Calculated properties

Formula  Space group  Case  Theory  Remark  Result
Cu1 W1  P4/mmm  -  LDA  -  density of states within about 0.2 eV of the Fermi energy 0.733 states/eV per atom; ⟨vF⟩ 5.232 10⁵ m/s
ordered Hf₁.₅Zr₁.₅N₂  C2/m  uniaxially strained by +3% along [001]  PBEsol  -  density of states within about 0.2 eV of the Fermi energy 0.427 states/eV per atom
C3 Ge2 Si5  R3m  pressurized to 10 GPa  r²SCAN  doubtful: the k-mesh, or the interpolation on it, may be too coarse  density of states within about 0.2 eV of the Fermi energy 0.184 states/eV per atom
Hf1 N2 O1 Ti2  I4mm  -1.5% (001) biaxial strain  LDA  -  density of states within about 0.2 eV of the Fermi energy 0.429 states/eV per atom; strain energy per atom 10.42 meV atom⁻¹; direction-averaged in-plane stress σip (positive for tension) -11.09 GPa
Rh1 Ru2  Immm  -  optB88-vdW  -  density of states within about 0.2 eV of the Fermi energy 1.118 states/eV per atom; ⟨vF⟩ 4.810 10⁵ m/s
Pb3Ge5  P3m1  -  PBE  -  density of states within about 0.2 eV of the Fermi energy 0.337 states/eV per atom
C3 Ge3 Si2  P3m1  -  r2SCAN+rVV10  -  density of states within about 0.2 eV of the Fermi energy 0.179 states/eV per atom
ordered Nb₀.₅Ta₀.₅Ge  Pmm2  -  PBEsol  -  density of states within about 0.2 eV of the Fermi energy 0.376 states/eV per atom; ⟨vF⟩ 6.302 10⁵ m/s
Ag1 Al1 Li2  Fm3̄m  -  PBE  -  density of states within about 0.2 eV of the Fermi energy 0.313 states/eV per atom; ⟨vF⟩ 10.29 10⁵ m/s; polycrystalline shear modulus in the Voigt-Reuss-Hill approximation 18.54 GPa; Hill-averaged Young's modulus 48.78 GPa; second-order elastic constant C11 47.99 GPa; second-order elastic constant C12 42.20 GPa
Ta1 Te4 W1  -  2D slab  r²SCAN  -  density of states within about 0.2 eV of the Fermi energy 0.584 states/eV per atom
AgPd2Sn  F-43m  -  LDA  -  density of states within about 0.2 eV of the Fermi energy 0.421 states/eV per atom; ⟨vF⟩ 8.700 10⁵ m/s
VPtS4  P2/m  -  LDA  -  density of states within about 0.2 eV of the Fermi energy 0.438 states/eV per atom; spin polarization P close to the Fermi level 71.45 %; maximum spin magnetic moment on a single atom 0.945 μB